Relaxed structures from a DFT study of these cases:
- a 2-atom Zn cluster on bare MgO(100)
- a single Zn adatom on bare MgO(100)
- a 3-atom Zn cluster on bare MgO(100)
- a 4-atom Zn cluster on bare MgO(100)
- a 5-atom Zn cluster on bare MgO(100)
- a 6-atom Zn cluster on bare MgO(100)

They can include metastable forms and reference structures, such as a clean host or a free molecule. Learned potentials proposed many of the starting structures, and made any amorphous part.

A slab (Mg48O48Zn5), relaxed in r2SCAN+rVV10 with the first 32 atoms held:
101
Lattice="11.8655 0 0 0 11.8655 0 0 0 22.7" pbc="T T F"
O 1.465 1.476 2
O 4.431 1.476 2
O 7.398 1.476 2
O 10.364 1.476 2
Mg 2.948 2.96 2.04
Mg 5.915 2.96 2.04
Mg 8.881 2.96 2.04
Mg 11.847 2.96 2.04
O 1.465 4.443 2
O 4.431 4.443 2
O 7.398 4.443 2
O 10.364 4.443 2
Mg 2.948 5.926 2.04
Mg 5.915 5.926 2.04
Mg 8.881 5.926 2.04
Mg 11.847 5.926 2.04
O 1.465 7.409 2
O 4.431 7.409 2
O 7.398 7.409 2
O 10.364 7.409 2
Mg 2.948 8.892 2.04
Mg 5.915 8.892 2.04
Mg 8.881 8.892 2.04
Mg 11.847 8.892 2.04
O 1.465 10.376 2
O 4.431 10.376 2
O 7.398 10.376 2
O 10.364 10.376 2
Mg 2.948 11.859 2.04
Mg 5.915 11.859 2.04
Mg 8.881 11.859 2.04
Mg 11.847 11.859 2.04
Mg 1.468 1.48 4.118
Mg 4.429 1.478 4.121
Mg 7.394 1.48 4.114
Mg 10.368 1.477 4.125
O 2.951 2.962 4.117
O 5.919 2.956 4.128
O 8.874 2.956 4.122
O 11.848 2.962 4.116
Mg 1.466 4.443 4.121
Mg 4.428 4.445 4.119
Mg 7.396 4.444 4.122
Mg 10.368 4.445 4.117
O 2.948 5.927 4.117
O 5.914 5.925 4.118
O 8.881 5.926 4.119
O 11.848 5.928 4.118
Mg 1.47 7.405 4.117
Mg 4.43 7.408 4.121
Mg 7.393 7.404 4.118
Mg 10.365 7.406 4.123
O 2.948 8.89 4.117
O 5.915 8.892 4.119
O 8.886 8.898 4.128
O 11.841 8.896 4.127
Mg 1.466 10.377 4.125
Mg 4.427 10.373 4.117
Mg 7.396 10.375 4.125
Mg 10.368 10.375 4.111
O 2.95 11.859 4.117
O 5.92 11.864 4.126
O 8.881 11.855 4.142
O 11.84 11.851 4.134
Mg 0.033 0.039 6.242
Mg 8.865 0.013 6.23
O 1.479 1.49 6.222
O 4.431 1.473 6.224
O 10.361 1.485 6.205
Mg 2.946 2.963 6.208
Mg 5.886 2.986 6.221
Mg 8.906 2.988 6.2
Mg 11.852 2.967 6.211
O 1.465 4.445 6.235
O 7.401 4.442 6.233
O 10.368 4.449 6.232
O 4.425 4.45 6.232
Mg 2.948 5.926 6.205
Mg 5.911 5.927 6.208
Mg 8.883 5.922 6.207
Mg 11.85 5.92 6.207
O 1.471 7.402 6.232
O 4.431 7.409 6.236
O 7.391 7.402 6.234
O 10.364 7.408 6.234
Mg 0.021 8.855 6.205
Mg 2.952 8.892 6.206
Mg 5.905 8.888 6.206
Mg 8.845 8.852 6.204
O 1.468 10.372 6.219
O 4.427 10.371 6.231
O 7.394 10.375 6.23
Mg 5.88 11.836 6.205
Mg 2.949 11.858 6.209
O 7.393 1.484 6.304
O 10.362 10.347 6.316
Zn 10.43 10.52 8.394
Zn 7.13 1.617 8.614
Zn 11.598 0.611 9.489
Zn 9.097 0.453 9.649
Zn 10.55 10.737 10.957

A slab (Mg48O48Zn5), relaxed in r2SCAN+rVV10 with the first 32 atoms held:
101
Lattice="11.8655 0 0 0 11.8655 0 0 0 22.7" pbc="T T F"
O 1.465 1.476 2
O 4.431 1.476 2
O 7.398 1.476 2
O 10.364 1.476 2
Mg 2.948 2.96 2.04
Mg 5.915 2.96 2.04
Mg 8.881 2.96 2.04
Mg 11.847 2.96 2.04
O 1.465 4.443 2
O 4.431 4.443 2
O 7.398 4.443 2
O 10.364 4.443 2
Mg 2.948 5.926 2.04
Mg 5.915 5.926 2.04
Mg 8.881 5.926 2.04
Mg 11.847 5.926 2.04
O 1.465 7.409 2
O 4.431 7.409 2
O 7.398 7.409 2
O 10.364 7.409 2
Mg 2.948 8.892 2.04
Mg 5.915 8.892 2.04
Mg 8.881 8.892 2.04
Mg 11.847 8.892 2.04
O 1.465 10.376 2
O 4.431 10.376 2
O 7.398 10.376 2
O 10.364 10.376 2
Mg 2.948 11.859 2.04
Mg 5.915 11.859 2.04
Mg 8.881 11.859 2.04
Mg 11.847 11.859 2.04
Mg 1.465 1.48 4.122
Mg 4.428 1.477 4.124
Mg 7.39 1.484 4.108
Mg 10.374 1.486 4.118
O 2.948 2.96 4.12
O 5.915 2.958 4.121
O 8.876 2.956 4.126
O 11.846 2.958 4.125
Mg 1.462 4.44 4.125
Mg 4.426 4.446 4.118
Mg 7.396 4.448 4.119
Mg 10.367 4.444 4.123
O 2.947 5.925 4.117
O 5.912 5.928 4.115
O 8.881 5.928 4.119
O 11.847 5.926 4.119
Mg 1.468 7.404 4.118
Mg 4.429 7.407 4.118
Mg 7.398 7.409 4.123
Mg 10.364 7.406 4.125
O 2.95 8.889 4.116
O 5.917 8.895 4.122
O 8.883 8.9 4.132
O 11.846 8.892 4.121
Mg 1.47 10.373 4.119
Mg 4.43 10.375 4.122
Mg 7.393 10.37 4.116
Mg 10.371 10.367 4.109
O 2.95 11.859 4.119
O 5.922 11.861 4.133
O 8.879 11.858 4.121
O 11.844 11.855 4.125
Mg 8.901 0.009 6.149
O 1.471 1.475 6.233
O 4.43 1.482 6.235
O 10.357 1.469 6.225
Mg 2.943 2.962 6.21
Mg 5.888 2.99 6.201
Mg 8.882 3.001 6.222
Mg 11.852 2.964 6.245
O 1.465 4.443 6.238
O 4.425 4.448 6.233
O 10.364 4.45 6.231
O 7.386 4.452 6.219
Mg 2.946 5.924 6.205
Mg 5.911 5.928 6.203
Mg 8.878 5.926 6.212
Mg 11.85 5.921 6.21
O 1.47 7.403 6.232
O 4.429 7.407 6.234
O 7.392 7.407 6.233
O 10.37 7.407 6.235
Mg 0.01 8.867 6.203
Mg 2.95 8.888 6.204
Mg 5.899 8.876 6.208
Mg 8.877 8.856 6.245
O 1.474 10.365 6.218
O 4.431 10.369 6.234
O 7.4 10.378 6.247
Mg 0.023 11.857 6.217
Mg 2.949 11.856 6.21
Mg 5.878 11.853 6.239
O 7.394 1.485 6.261
O 10.373 10.374 6.255
Zn 7.562 1.38 8.543
Zn 10.269 10.514 8.566
Zn 7.743 10.705 8.65
Zn 11.504 0.872 9.05
Zn 9.764 2.633 9.05

A slab (Mg48O48Zn5), relaxed in r2SCAN+rVV10 with the first 32 atoms held:
101
Lattice="11.8655 0 0 0 11.8655 0 0 0 22.7" pbc="T T F"
O 1.465 1.476 2
O 4.431 1.476 2
O 7.398 1.476 2
O 10.364 1.476 2
Mg 2.948 2.96 2.04
Mg 5.915 2.96 2.04
Mg 8.881 2.96 2.04
Mg 11.847 2.96 2.04
O 1.465 4.443 2
O 4.431 4.443 2
O 7.398 4.443 2
O 10.364 4.443 2
Mg 2.948 5.926 2.04
Mg 5.915 5.926 2.04
Mg 8.881 5.926 2.04
Mg 11.847 5.926 2.04
O 1.465 7.409 2
O 4.431 7.409 2
O 7.398 7.409 2
O 10.364 7.409 2
Mg 2.948 8.892 2.04
Mg 5.915 8.892 2.04
Mg 8.881 8.892 2.04
Mg 11.847 8.892 2.04
O 1.465 10.376 2
O 4.431 10.376 2
O 7.398 10.376 2
O 10.364 10.376 2
Mg 2.948 11.859 2.04
Mg 5.915 11.859 2.04
Mg 8.881 11.859 2.04
Mg 11.847 11.859 2.04
Mg 1.468 1.48 4.118
Mg 4.428 1.478 4.121
Mg 7.395 1.48 4.113
Mg 10.368 1.476 4.126
O 2.95 2.963 4.116
O 5.919 2.956 4.127
O 8.874 2.956 4.123
O 11.848 2.962 4.117
Mg 1.466 4.443 4.121
Mg 4.429 4.445 4.118
Mg 7.396 4.444 4.122
Mg 10.368 4.445 4.118
O 2.949 5.926 4.117
O 5.914 5.925 4.118
O 8.881 5.926 4.119
O 11.848 5.928 4.118
Mg 1.47 7.405 4.116
Mg 4.43 7.408 4.121
Mg 7.393 7.405 4.117
Mg 10.365 7.406 4.123
O 2.948 8.89 4.116
O 5.915 8.893 4.119
O 8.886 8.898 4.129
O 11.841 8.896 4.127
Mg 1.466 10.377 4.124
Mg 4.427 10.373 4.117
Mg 7.397 10.375 4.127
Mg 10.368 10.375 4.112
O 2.949 11.859 4.116
O 5.921 11.864 4.126
O 8.881 11.856 4.142
O 11.84 11.851 4.134
Mg 0.031 0.037 6.243
Mg 8.869 0.01 6.234
O 1.478 1.489 6.222
O 4.43 1.474 6.224
O 10.36 1.485 6.206
Mg 2.946 2.962 6.207
Mg 5.885 2.987 6.217
Mg 8.907 2.989 6.201
Mg 11.852 2.965 6.211
O 1.464 4.444 6.236
O 4.426 4.449 6.231
O 7.4 4.442 6.231
O 10.368 4.449 6.233
Mg 2.948 5.925 6.205
Mg 5.912 5.928 6.207
Mg 8.881 5.923 6.207
Mg 11.85 5.92 6.207
O 1.472 7.401 6.231
O 4.432 7.41 6.236
O 7.391 7.403 6.233
O 10.364 7.409 6.234
Mg 0.021 8.856 6.205
Mg 2.952 8.892 6.205
Mg 5.907 8.888 6.207
Mg 8.846 8.853 6.204
O 1.469 10.372 6.218
O 4.427 10.37 6.231
O 7.396 10.377 6.233
Mg 5.88 11.835 6.204
Mg 2.949 11.859 6.209
O 7.394 1.482 6.305
O 10.363 10.348 6.316
Zn 10.432 10.499 8.403
Zn 7.154 1.623 8.593
Zn 11.721 0.507 9.507
Zn 9.198 0.515 9.625
Zn 10.528 10.73 10.973

A slab (Mg48O48Zn5), relaxed in r2SCAN+rVV10 with the first 32 atoms held:
101
Lattice="11.8655 0 0 0 11.8655 0 0 0 22.7" pbc="T T F"
O 1.465 1.476 2
O 4.431 1.476 2
O 7.398 1.476 2
O 10.364 1.476 2
Mg 2.948 2.96 2.04
Mg 5.915 2.96 2.04
Mg 8.881 2.96 2.04
Mg 11.847 2.96 2.04
O 1.465 4.443 2
O 4.431 4.443 2
O 7.398 4.443 2
O 10.364 4.443 2
Mg 2.948 5.926 2.04
Mg 5.915 5.926 2.04
Mg 8.881 5.926 2.04
Mg 11.847 5.926 2.04
O 1.465 7.409 2
O 4.431 7.409 2
O 7.398 7.409 2
O 10.364 7.409 2
Mg 2.948 8.892 2.04
Mg 5.915 8.892 2.04
Mg 8.881 8.892 2.04
Mg 11.847 8.892 2.04
O 1.465 10.376 2
O 4.431 10.376 2
O 7.398 10.376 2
O 10.364 10.376 2
Mg 2.948 11.859 2.04
Mg 5.915 11.859 2.04
Mg 8.881 11.859 2.04
Mg 11.847 11.859 2.04
O 5.91 -0.001 4.128
Mg 1.464 1.478 4.124
Mg 4.427 1.476 4.111
Mg 7.399 1.476 4.126
Mg 10.369 1.473 4.117
O 2.955 2.952 4.134
O 5.916 2.957 4.142
O 8.874 2.965 4.128
O 11.846 2.959 4.116
Mg 1.462 4.446 4.119
Mg 4.427 4.443 4.125
Mg 7.401 4.446 4.113
Mg 10.368 4.444 4.122
O 2.947 5.928 4.117
O 5.922 5.922 4.124
O 8.876 5.922 4.128
O 11.845 5.929 4.116
Mg 1.464 7.409 4.121
Mg 4.427 7.412 4.117
Mg 7.4 7.411 4.122
Mg 10.368 7.412 4.118
O 2.947 8.894 4.118
O 5.915 8.893 4.119
O 8.882 8.891 4.119
O 11.847 8.892 4.117
Mg 1.46 10.371 4.117
Mg 4.43 10.373 4.122
Mg 7.402 10.371 4.117
Mg 10.365 10.374 4.121
O 2.954 11.862 4.127
O 8.88 11.859 4.12
O 11.847 11.856 4.117
O 1.462 1.472 6.218
O 7.399 1.478 6.234
O 10.368 1.471 6.232
Mg 8.917 2.933 6.206
Mg 2.9 3.001 6.242
Mg 5.923 2.973 6.231
Mg 11.848 2.959 6.21
O 10.365 4.441 6.224
O 1.452 4.455 6.223
O 4.435 4.451 6.206
Mg 2.943 5.931 6.211
Mg 11.85 5.928 6.208
Mg 5.886 5.958 6.2
Mg 8.914 5.955 6.214
O 1.465 7.411 6.236
O 4.427 7.416 6.233
O 7.396 7.409 6.232
O 10.37 7.416 6.232
Mg 2.945 8.887 6.207
Mg 5.913 8.89 6.207
Mg 8.884 8.895 6.207
Mg 11.848 8.892 6.205
O 1.458 10.368 6.231
O 4.432 10.375 6.234
O 7.404 10.369 6.234
O 10.364 10.376 6.236
Mg 2.909 11.823 6.206
Mg 5.949 11.82 6.203
Mg 8.889 11.854 6.207
Mg 11.844 11.858 6.206
O 4.434 1.451 6.312
O 7.401 4.451 6.312
Zn 4.37 1.594 8.406
Zn 7.626 4.549 8.565
Zn 3.047 3.436 9.522
Zn 5.569 3.507 9.605
Zn 4.302 1.833 10.982

A slab (Mg48O48Zn5), relaxed in PBEsol with the first 32 atoms held:
101
Lattice="11.8655 0 0 0 11.8655 0 0 0 22.7" pbc="T T F"
O 1.465 1.476 2
O 4.431 1.476 2
O 7.398 1.476 2
O 10.364 1.476 2
Mg 2.948 2.96 2.04
Mg 5.915 2.96 2.04
Mg 8.881 2.96 2.04
Mg 11.847 2.96 2.04
O 1.465 4.443 2
O 4.431 4.443 2
O 7.398 4.443 2
O 10.364 4.443 2
Mg 2.948 5.926 2.04
Mg 5.915 5.926 2.04
Mg 8.881 5.926 2.04
Mg 11.847 5.926 2.04
O 1.465 7.409 2
O 4.431 7.409 2
O 7.398 7.409 2
O 10.364 7.409 2
Mg 2.948 8.892 2.04
Mg 5.915 8.892 2.04
Mg 8.881 8.892 2.04
Mg 11.847 8.892 2.04
O 1.465 10.376 2
O 4.431 10.376 2
O 7.398 10.376 2
O 10.364 10.376 2
Mg 2.948 11.859 2.04
Mg 5.915 11.859 2.04
Mg 8.881 11.859 2.04
Mg 11.847 11.859 2.04
Mg 1.465 1.479 4.136
Mg 4.429 1.476 4.139
Mg 7.39 1.483 4.122
Mg 10.373 1.485 4.131
O 2.948 2.96 4.133
O 5.915 2.958 4.135
O 8.877 2.956 4.138
O 11.846 2.958 4.141
Mg 1.462 4.44 4.14
Mg 4.426 4.446 4.132
Mg 7.396 4.448 4.134
Mg 10.367 4.443 4.137
O 2.947 5.925 4.131
O 5.912 5.928 4.129
O 8.881 5.928 4.133
O 11.847 5.926 4.133
Mg 1.468 7.404 4.132
Mg 4.43 7.408 4.133
Mg 7.398 7.409 4.138
Mg 10.364 7.407 4.139
O 2.95 8.89 4.129
O 5.917 8.894 4.136
O 8.883 8.899 4.146
O 11.846 8.892 4.135
Mg 1.47 10.373 4.133
Mg 4.431 10.376 4.137
Mg 7.393 10.37 4.131
Mg 10.371 10.368 4.122
O 2.95 11.859 4.133
O 5.922 11.861 4.146
O 8.88 11.858 4.138
O 11.844 11.855 4.138
Mg 8.895 0.007 6.184
Mg 2.944 2.963 6.235
Mg 5.89 2.987 6.228
Mg 8.879 2.998 6.245
O 7.386 4.452 6.249
Mg 2.946 5.924 6.229
Mg 5.91 5.929 6.228
Mg 8.878 5.927 6.236
Mg 11.851 5.922 6.235
Mg 0.008 8.868 6.229
Mg 2.951 8.888 6.228
Mg 5.9 8.878 6.235
Mg 0.02 11.856 6.245
Mg 2.949 11.855 6.236
O 1.473 1.476 6.263
O 4.43 1.482 6.267
O 7.392 1.486 6.287
O 10.357 1.469 6.255
Mg 11.852 2.965 6.277
O 1.466 4.444 6.267
O 4.425 4.448 6.264
O 10.364 4.451 6.263
O 1.47 7.403 6.264
O 4.429 7.407 6.265
O 7.392 7.407 6.265
O 10.37 7.407 6.267
Mg 8.877 8.86 6.269
O 1.474 10.364 6.25
O 4.429 10.37 6.265
O 7.399 10.377 6.271
O 10.374 10.371 6.285
Mg 5.882 11.854 6.268
Zn 7.603 1.39 8.611
Zn 10.279 10.571 8.618
Zn 7.745 10.72 8.737
Zn 11.565 0.924 9.036
Zn 9.818 2.681 9.032

A slab (Mg48O48Zn5), relaxed in rev-vdW-DF2 with the first 32 atoms held:
101
Lattice="11.8655 0 0 0 11.8655 0 0 0 22.7" pbc="T T F"
O 1.465 1.476 2
O 4.431 1.476 2
O 7.398 1.476 2
O 10.364 1.476 2
Mg 2.948 2.96 2.04
Mg 5.915 2.96 2.04
Mg 8.881 2.96 2.04
Mg 11.847 2.96 2.04
O 1.465 4.443 2
O 4.431 4.443 2
O 7.398 4.443 2
O 10.364 4.443 2
Mg 2.948 5.926 2.04
Mg 5.915 5.926 2.04
Mg 8.881 5.926 2.04
Mg 11.847 5.926 2.04
O 1.465 7.409 2
O 4.431 7.409 2
O 7.398 7.409 2
O 10.364 7.409 2
Mg 2.948 8.892 2.04
Mg 5.915 8.892 2.04
Mg 8.881 8.892 2.04
Mg 11.847 8.892 2.04
O 1.465 10.376 2
O 4.431 10.376 2
O 7.398 10.376 2
O 10.364 10.376 2
Mg 2.948 11.859 2.04
Mg 5.915 11.859 2.04
Mg 8.881 11.859 2.04
Mg 11.847 11.859 2.04
Mg 7.393 1.481 4.141
Mg 10.369 1.482 4.148
O 2.948 2.96 4.15
Mg 4.428 4.445 4.149
O 2.948 5.926 4.149
O 5.913 5.927 4.148
O 8.881 5.927 4.15
O 11.848 5.926 4.149
Mg 1.467 7.406 4.149
O 2.949 8.89 4.148
Mg 7.394 10.372 4.149
Mg 10.369 10.371 4.142
Mg 1.466 1.478 4.151
Mg 4.429 1.477 4.152
O 5.915 2.958 4.153
O 8.879 2.956 4.154
O 11.846 2.958 4.154
Mg 1.464 4.442 4.153
Mg 7.396 4.446 4.151
Mg 10.366 4.444 4.152
Mg 4.43 7.408 4.15
Mg 7.397 7.408 4.151
Mg 10.365 7.407 4.152
O 5.916 8.894 4.152
O 8.883 8.896 4.158
O 11.846 8.893 4.153
Mg 1.468 10.374 4.15
Mg 4.429 10.374 4.151
O 2.949 11.859 4.15
O 5.919 11.861 4.159
O 8.881 11.859 4.155
O 11.844 11.857 4.154
Mg 8.888 -0.001 6.233
O 1.469 1.478 6.291
O 4.431 1.479 6.297
O 7.397 1.479 6.318
O 10.359 1.471 6.298
Mg 2.947 2.962 6.27
Mg 5.899 2.977 6.267
Mg 8.88 2.983 6.273
Mg 11.852 2.964 6.284
O 1.466 4.444 6.298
O 4.428 4.446 6.296
O 7.392 4.447 6.285
O 10.365 4.447 6.291
Mg 2.947 5.925 6.267
Mg 5.912 5.927 6.266
Mg 8.879 5.927 6.27
Mg 11.85 5.925 6.27
O 1.468 7.406 6.296
O 4.43 7.408 6.297
O 7.395 7.409 6.296
O 10.367 7.409 6.297
Mg 2.949 8.89 6.266
Mg 5.905 8.883 6.267
Mg 8.878 8.871 6.28
Mg 11.864 8.877 6.267
O 1.469 10.37 6.286
O 4.43 10.372 6.293
O 7.399 10.376 6.299
O 10.366 10.375 6.316
Mg 0.005 11.858 6.274
Mg 2.949 11.857 6.269
Mg 5.893 11.855 6.28
Zn 7.488 1.491 8.885
Zn 10.366 10.461 8.903
Zn 7.714 10.704 9.037
Zn 11.674 0.958 9.248
Zn 9.824 2.84 9.24

A slab (Mg48O48Zn5), relaxed in PBEsol with the first 32 atoms held:
101
Lattice="11.8655 0 0 0 11.8655 0 0 0 22.7" pbc="T T F"
O 1.465 1.476 2
O 4.431 1.476 2
O 7.398 1.476 2
O 10.364 1.476 2
Mg 2.948 2.96 2.04
Mg 5.915 2.96 2.04
Mg 8.881 2.96 2.04
Mg 11.847 2.96 2.04
O 1.465 4.443 2
O 4.431 4.443 2
O 7.398 4.443 2
O 10.364 4.443 2
Mg 2.948 5.926 2.04
Mg 5.915 5.926 2.04
Mg 8.881 5.926 2.04
Mg 11.847 5.926 2.04
O 1.465 7.409 2
O 4.431 7.409 2
O 7.398 7.409 2
O 10.364 7.409 2
Mg 2.948 8.892 2.04
Mg 5.915 8.892 2.04
Mg 8.881 8.892 2.04
Mg 11.847 8.892 2.04
O 1.465 10.376 2
O 4.431 10.376 2
O 7.398 10.376 2
O 10.364 10.376 2
Mg 2.948 11.859 2.04
Mg 5.915 11.859 2.04
Mg 8.881 11.859 2.04
Mg 11.847 11.859 2.04
Mg 1.467 1.48 4.133
Mg 4.428 1.478 4.136
Mg 7.395 1.48 4.126
Mg 10.368 1.476 4.141
O 2.95 2.962 4.129
O 5.919 2.956 4.141
O 8.874 2.956 4.137
O 11.848 2.962 4.13
Mg 1.466 4.443 4.135
Mg 4.429 4.445 4.133
Mg 7.396 4.444 4.136
Mg 10.368 4.445 4.132
O 2.948 5.926 4.13
O 5.914 5.925 4.131
O 8.881 5.926 4.132
O 11.848 5.928 4.131
Mg 1.469 7.405 4.131
Mg 4.43 7.408 4.135
Mg 7.393 7.405 4.132
Mg 10.365 7.407 4.137
O 2.948 8.89 4.13
O 5.916 8.893 4.132
O 8.886 8.898 4.142
O 11.841 8.896 4.141
Mg 1.466 10.377 4.139
Mg 4.427 10.373 4.131
Mg 7.397 10.376 4.141
Mg 10.368 10.375 4.125
O 2.949 11.859 4.13
O 5.921 11.864 4.14
O 11.84 11.851 4.149
O 8.881 11.856 4.157
O 10.361 1.486 6.236
Mg 2.946 2.963 6.232
Mg 5.885 2.987 6.244
Mg 8.906 2.989 6.228
Mg 11.852 2.965 6.237
Mg 2.948 5.925 6.23
Mg 5.911 5.928 6.232
Mg 8.882 5.923 6.232
Mg 11.85 5.92 6.232
Mg 0.02 8.856 6.232
Mg 2.952 8.892 6.23
Mg 5.906 8.888 6.232
Mg 8.846 8.853 6.231
O 1.469 10.371 6.249
Mg 5.881 11.836 6.231
Mg 2.949 11.858 6.235
Mg 0.03 0.036 6.271
Mg 8.87 0.009 6.262
O 1.478 1.49 6.254
O 4.429 1.474 6.254
O 7.394 1.483 6.329
O 1.465 4.444 6.266
O 4.425 4.45 6.261
O 7.4 4.444 6.262
O 10.368 4.449 6.263
O 1.472 7.401 6.262
O 4.432 7.409 6.267
O 7.391 7.402 6.263
O 10.364 7.408 6.264
O 10.363 10.348 6.341
O 4.427 10.37 6.262
O 7.395 10.376 6.261
Zn 10.427 10.502 8.439
Zn 7.156 1.631 8.627
Zn 11.722 0.516 9.54
Zn 9.196 0.524 9.658
Zn 10.53 10.739 11.012

A slab (Mg48O48Zn5), relaxed in rev-vdW-DF2 with the first 32 atoms held:
101
Lattice="11.8655 0 0 0 11.8655 0 0 0 22.7" pbc="T T F"
O 1.465 1.476 2
O 4.431 1.476 2
O 7.398 1.476 2
O 10.364 1.476 2
Mg 2.948 2.96 2.04
Mg 5.915 2.96 2.04
Mg 8.881 2.96 2.04
Mg 11.847 2.96 2.04
O 1.465 4.443 2
O 4.431 4.443 2
O 7.398 4.443 2
O 10.364 4.443 2
Mg 2.948 5.926 2.04
Mg 5.915 5.926 2.04
Mg 8.881 5.926 2.04
Mg 11.847 5.926 2.04
O 1.465 7.409 2
O 4.431 7.409 2
O 7.398 7.409 2
O 10.364 7.409 2
Mg 2.948 8.892 2.04
Mg 5.915 8.892 2.04
Mg 8.881 8.892 2.04
Mg 11.847 8.892 2.04
O 1.465 10.376 2
O 4.431 10.376 2
O 7.398 10.376 2
O 10.364 10.376 2
Mg 2.948 11.859 2.04
Mg 5.915 11.859 2.04
Mg 8.881 11.859 2.04
Mg 11.847 11.859 2.04
Mg 1.467 1.478 4.149
Mg 7.395 1.479 4.143
O 2.949 2.961 4.148
O 11.848 2.96 4.149
Mg 10.366 4.443 4.149
O 2.948 5.926 4.149
O 5.914 5.926 4.15
Mg 1.468 7.406 4.148
Mg 7.395 7.406 4.148
O 2.948 8.891 4.149
Mg 4.43 10.375 4.149
Mg 10.366 10.376 4.139
O 2.948 11.858 4.149
Mg 4.431 1.478 4.153
Mg 10.366 1.477 4.155
O 5.916 2.959 4.152
O 8.879 2.958 4.151
Mg 1.466 4.442 4.151
Mg 4.431 4.443 4.15
Mg 7.396 4.443 4.153
O 8.881 5.927 4.15
O 11.847 5.927 4.15
Mg 4.431 7.408 4.151
Mg 10.364 7.406 4.153
O 5.916 8.893 4.15
O 8.886 8.897 4.158
O 11.842 8.896 4.157
Mg 1.467 10.377 4.153
Mg 7.396 10.377 4.155
O 5.918 11.86 4.152
O 8.884 11.853 4.162
O 11.841 11.852 4.16
Mg 0.011 0.02 6.284
Mg 8.865 0.011 6.277
O 1.472 1.484 6.288
O 4.428 1.475 6.289
O 7.396 1.48 6.312
O 10.364 1.478 6.278
Mg 2.948 2.961 6.267
Mg 5.901 2.971 6.278
Mg 8.889 2.972 6.263
Mg 11.849 2.963 6.27
O 1.464 4.443 6.298
O 4.429 4.446 6.294
O 7.399 4.444 6.296
O 10.365 4.444 6.297
Mg 2.949 5.925 6.266
Mg 5.913 5.926 6.267
Mg 8.88 5.923 6.267
Mg 11.848 5.921 6.267
O 1.47 7.404 6.295
O 4.432 7.41 6.298
O 7.394 7.405 6.296
O 10.364 7.411 6.296
Mg 0.008 8.868 6.264
Mg 2.953 8.892 6.266
Mg 5.91 8.891 6.267
Mg 8.857 8.867 6.264
O 1.466 10.373 6.285
O 4.431 10.375 6.297
O 7.399 10.375 6.296
Mg 2.95 11.859 6.268
Mg 5.901 11.853 6.268
O 10.363 10.365 6.37
Zn 10.409 10.48 8.662
Zn 6.897 1.88 9.08
Zn 0.09 0.598 9.588
Zn 9.308 0.768 9.748
Zn 10.617 10.997 11.382

A slab (Mg48O48Zn6), relaxed in r2SCAN+rVV10 with the first 32 atoms held:
102
Lattice="11.8655 0 0 0 11.8655 0 0 0 22.7" pbc="T T F"
O 1.465 1.476 2
O 4.431 1.476 2
O 7.398 1.476 2
O 10.364 1.476 2
Mg 2.948 2.96 2.04
Mg 5.915 2.96 2.04
Mg 8.881 2.96 2.04
Mg 11.847 2.96 2.04
O 1.465 4.443 2
O 4.431 4.443 2
O 7.398 4.443 2
O 10.364 4.443 2
Mg 2.948 5.926 2.04
Mg 5.915 5.926 2.04
Mg 8.881 5.926 2.04
Mg 11.847 5.926 2.04
O 1.465 7.409 2
O 4.431 7.409 2
O 7.398 7.409 2
O 10.364 7.409 2
Mg 2.948 8.892 2.04
Mg 5.915 8.892 2.04
Mg 8.881 8.892 2.04
Mg 11.847 8.892 2.04
O 1.465 10.376 2
O 4.431 10.376 2
O 7.398 10.376 2
O 10.364 10.376 2
Mg 2.948 11.859 2.04
Mg 5.915 11.859 2.04
Mg 8.881 11.859 2.04
Mg 11.847 11.859 2.04
Mg 1.465 1.477 4.123
Mg 4.426 1.482 4.118
Mg 7.403 1.483 4.12
Mg 10.369 1.481 4.12
O 2.946 2.957 4.117
O 5.914 2.959 4.117
O 8.884 2.962 4.117
O 11.847 2.959 4.118
Mg 1.462 4.44 4.119
Mg 4.428 4.439 4.122
Mg 7.399 4.442 4.124
Mg 10.365 4.442 4.123
O 2.947 5.925 4.12
O 5.915 5.933 4.13
O 8.877 5.931 4.127
O 11.845 5.923 4.117
Mg 1.462 7.406 4.122
Mg 4.422 7.4 4.113
Mg 7.4 7.401 4.12
Mg 10.369 7.404 4.119
O 2.954 8.893 4.13
O 5.919 8.896 4.134
O 8.871 8.895 4.13
O 11.846 8.892 4.117
Mg 1.464 10.377 4.124
Mg 4.423 10.378 4.119
Mg 7.405 10.383 4.107
Mg 10.371 10.38 4.121
O 5.917 11.848 4.13
O 2.953 11.855 4.127
O 8.878 11.855 4.126
O 11.849 11.862 4.117
Mg 2.934 0.004 6.229
Mg 5.904 0.049 6.204
Mg 8.917 0.029 6.224
O 1.464 1.478 6.237
O 4.427 1.48 6.227
O 7.404 1.484 6.215
O 10.372 1.484 6.233
Mg 2.943 2.958 6.209
Mg 5.916 2.963 6.212
Mg 8.884 2.965 6.208
Mg 11.848 2.96 6.208
O 1.458 4.436 6.23
O 4.425 4.433 6.22
O 7.402 4.441 6.23
O 10.366 4.442 6.237
Mg 2.922 5.9 6.214
Mg 5.911 5.88 6.233
Mg 8.893 5.911 6.229
Mg 11.846 5.921 6.209
O 1.456 7.402 6.221
O 4.423 7.401 6.23
O 10.367 7.405 6.227
Mg 2.903 8.889 6.233
Mg 5.901 8.882 6.181
Mg 8.937 8.882 6.204
Mg 11.851 8.893 6.213
O 1.462 10.38 6.23
O 10.372 10.381 6.215
Mg 11.853 11.862 6.208
O 7.396 7.416 6.261
O 4.437 10.374 6.258
O 7.406 10.384 6.288
Zn 7.318 10.3 8.447
Zn 4.355 7.318 8.609
Zn 6.846 7.5 8.738
Zn 4.519 9.808 8.763
Zn 5.663 0.087 9.364
Zn 8.972 8.666 9.368
